ensemble Monte Carlo (on r2SCAN's valleys corrected by HSE06, with an input set by hand) predicts that AuAlTe2 (Ibam) (bands: hse06, direction: fastest, kelvin: 300, field: 100, length: 50, mass: 0.086) (remark: with an input chosen by hand) has a transient electron drift velocity averaged over the initial 50 nm at 100 kV/cm of 4.36 10⁷ cm/s and a longitudinal electron mobility (∥ E, Monte Carlo) of 3700 cm² V⁻¹ s⁻¹.

ensemble Monte Carlo (on r2SCAN's valleys corrected by HSE06) predicts that ordered Mg0.5Hg0.5Se (I-42d) (bands: hse06, direction: fastest, kelvin: 300, field: 100, length: 50) has a transient electron drift velocity averaged over the initial 50 nm at 100 kV/cm of 2.72 10⁷ cm/s and a longitudinal electron mobility (∥ E, Monte Carlo) of 460 cm² V⁻¹ s⁻¹.

ensemble Monte Carlo (on r2SCAN's valleys corrected by HSE06, with an input set by hand) predicts that Ga2GeS (I-42d) (bands: hse06, direction: fastest, kelvin: 300, field: 100, length: 50, deformation: 1.5) (remark: with an input chosen by hand) has a transient electron drift velocity averaged over the initial 50 nm at 100 kV/cm of 3.90 10⁷ cm/s and a longitudinal electron mobility (∥ E, Monte Carlo) of 3000 cm² V⁻¹ s⁻¹.

ensemble Monte Carlo (on r2SCAN's valleys corrected by HSE06) gives MgZn2Te3 (Cc) a transient electron drift velocity averaged over the initial 50 nm at 100 kV/cm of 3.25 10⁷ cm/s and an electron v_d (100 kV/cm) of 0.77 10⁷ cm/s.

ensemble Monte Carlo (on r2SCAN's valleys corrected by HSE06, with an input set by hand) predicts that K3GaP2 (Ibam) (bands: hse06, direction: fastest, kelvin: 300, field: 100, length: 50, mass: 0.35) (remark: with an input chosen by hand) has a transient electron drift velocity averaged over the initial 50 nm at 100 kV/cm of 0.69 10⁷ cm/s and a longitudinal electron mobility (∥ E, Monte Carlo) of 81 cm² V⁻¹ s⁻¹.

ensemble Monte Carlo (on r2SCAN's valleys corrected by HSE06, with an input set by hand) predicts that Ag2GeSeS2 (Cmc21) (bands: hse06, direction: fastest, kelvin: 300, field: 100, length: 50, alpha: 1.01) (remark: with an input chosen by hand) has a transient electron drift velocity averaged over the initial 50 nm at 100 kV/cm of 3.50 10⁷ cm/s and a longitudinal electron mobility (∥ E, Monte Carlo) of 1100 cm² V⁻¹ s⁻¹.

ensemble Monte Carlo (on r2SCAN's valleys corrected by HSE06) predicts that YAlSe3 (Cmcm) (bands: hse06, direction: fastest, kelvin: 300, field: 100, length: 50) has a transient electron drift velocity averaged over the initial 50 nm at 100 kV/cm of 1.01 10⁷ cm/s and a longitudinal electron mobility (∥ E, Monte Carlo) of 150 cm² V⁻¹ s⁻¹.

ensemble Monte Carlo (on r2SCAN's valleys corrected by HSE06, with an input set by hand) gives chalcopyrite BeSnAs2 (bands: hse06, direction: fastest, kelvin: 300, field: 100, length: 50, mass: 0.06, height: 0.43) (remark: with an input chosen by hand, with couplings borrowed from higher states) a transient electron drift velocity averaged over the initial 50 nm at 100 kV/cm of 4.54 10⁷ cm/s and a longitudinal electron mobility (∥ E, Monte Carlo) of 5400 cm² V⁻¹ s⁻¹.

ensemble Monte Carlo (on r2SCAN's valleys corrected by HSE06) gives CdAlSbTe (R3m) a transient electron drift velocity averaged over the initial 50 nm at 100 kV/cm of 3.39 10⁷ cm/s and an electron v_d (100 kV/cm) of 0.76 10⁷ cm/s.

ensemble Monte Carlo (on r2SCAN's valleys corrected by HSE06) predicts that MgCd2Se3 (Imm2) has a transient electron drift velocity averaged over the initial 50 nm at 100 kV/cm of 2.89 10⁷ cm/s and an electron v_d (100 kV/cm) of 1.06 10⁷ cm/s.

ensemble Monte Carlo (on r2SCAN's valleys corrected by HSE06) predicts that AgMgGaSe3 (Cm) has a transient electron drift velocity averaged over the initial 50 nm at 100 kV/cm of 3.29 10⁷ cm/s and an electron v_d (100 kV/cm) of 1.29 10⁷ cm/s.

ensemble Monte Carlo (on r2SCAN's valleys corrected by HSE06) gives wurtzite-stannite Cu2MgSiS4 a transient electron drift velocity averaged over the initial 50 nm at 100 kV/cm of 1.26 10⁷ cm/s and an electron v_d (100 kV/cm) of 0.91 10⁷ cm/s.

ensemble Monte Carlo (on r2SCAN's valleys corrected by HSE06) predicts that AgZn2AlSe4 (I-4) (bands: hse06, direction: fastest, kelvin: 300, field: 100, length: 50) has a transient electron drift velocity averaged over the initial 50 nm at 100 kV/cm of 3.16 10⁷ cm/s and a longitudinal electron mobility (∥ E, Monte Carlo) of 750 cm² V⁻¹ s⁻¹.

ensemble Monte Carlo (on r2SCAN's valleys corrected by HSE06) gives CuGaSnSe4 (I-4) a transient electron drift velocity averaged over the initial 50 nm at 100 kV/cm of 1.81 10⁷ cm/s and an electron v_d (100 kV/cm) of 0.58 10⁷ cm/s.

ensemble Monte Carlo (on r2SCAN's valleys corrected by HSE06, with an input set by hand) predicts that BaSrZnP2 (Cmc21) (bands: hse06, direction: fastest, kelvin: 300, field: 100, length: 50, height: 0.38) (remark: with an input chosen by hand) has a transient electron drift velocity averaged over the initial 50 nm at 100 kV/cm of 1.92 10⁷ cm/s and a longitudinal electron mobility (∥ E, Monte Carlo) of 320 cm² V⁻¹ s⁻¹.

ensemble Monte Carlo (on r2SCAN's valleys corrected by HSE06, with an input set by hand) gives ordered Cd0.5Zn0.5GeAs2 (I-4) (bands: hse06, direction: fastest, kelvin: 300, field: 100, length: 50, height: 0.2) (remark: with an input chosen by hand) a transient electron drift velocity averaged over the initial 50 nm at 100 kV/cm of 4.53 10⁷ cm/s and a longitudinal electron mobility (∥ E, Monte Carlo) of 24000 cm² V⁻¹ s⁻¹.

ensemble Monte Carlo (on r2SCAN's valleys corrected by HSE06) gives CuPt-ordered InGaP2 (R3m) a transient electron drift velocity averaged over the initial 50 nm at 100 kV/cm of 4.12 10⁷ cm/s and an electron v_d (100 kV/cm) of 1.11 10⁷ cm/s.

ensemble Monte Carlo (on r2SCAN's valleys corrected by HSE06) gives SrAl2S4 (R-3m) a transient electron drift velocity averaged over the initial 50 nm at 100 kV/cm of 1.18 10⁷ cm/s and an electron v_d (100 kV/cm) of 1.27 10⁷ cm/s.

ensemble Monte Carlo (on r2SCAN's valleys corrected by HSE06) predicts that chalcopyrite AgGaTe2 has a transient electron drift velocity averaged over the initial 50 nm at 100 kV/cm of 4.36 10⁷ cm/s and an electron v_d (100 kV/cm) of 0.36 10⁷ cm/s.

ensemble Monte Carlo (on r2SCAN's valleys corrected by HSE06, with an input set by hand) gives GaAlS3 (Cc) (bands: hse06, direction: fastest, kelvin: 300, field: 100, length: 50, height: 0.35) (remark: with an input chosen by hand) a transient electron drift velocity averaged over the initial 50 nm at 100 kV/cm of 1.13 10⁷ cm/s and a longitudinal electron mobility (∥ E, Monte Carlo) of 180 cm² V⁻¹ s⁻¹.

ensemble Monte Carlo (on r2SCAN's valleys corrected by HSE06) predicts that SrHg2Se2S (Cmc21) (remark: with imaginary phonons left out, with the atoms held under strain) has a transient electron drift velocity averaged over the initial 50 nm at 100 kV/cm of 1.50 10⁷ cm/s and an electron v_d (100 kV/cm) of 0.76 10⁷ cm/s.

ensemble Monte Carlo (on r2SCAN's valleys corrected by HSE06, with an input set by hand) predicts that CdAs2 (I4122) (bands: hse06, direction: fastest, kelvin: 300, field: 100, length: 50, mass: 0.24) (remark: with an input chosen by hand) has a transient electron drift velocity averaged over the initial 50 nm at 100 kV/cm of 0.70 10⁷ cm/s and a longitudinal electron mobility (∥ E, Monte Carlo) of 160 cm² V⁻¹ s⁻¹.

ensemble Monte Carlo (on r2SCAN's valleys corrected by HSE06, with an input set by hand) gives Ag2MgSiS4 (I-42m) (bands: hse06, direction: fastest, kelvin: 300, field: 100, length: 50, mass: 0.28) (remark: with an input chosen by hand) a transient electron drift velocity averaged over the initial 50 nm at 100 kV/cm of 1.41 10⁷ cm/s and a longitudinal electron mobility (∥ E, Monte Carlo) of 270 cm² V⁻¹ s⁻¹.

ensemble Monte Carlo (on r2SCAN's valleys corrected by HSE06) predicts that Ag2CdSiS4 (I-42m) has a transient electron drift velocity averaged over the initial 50 nm at 100 kV/cm of 2.08 10⁷ cm/s and an electron v_d (100 kV/cm) of 1.55 10⁷ cm/s.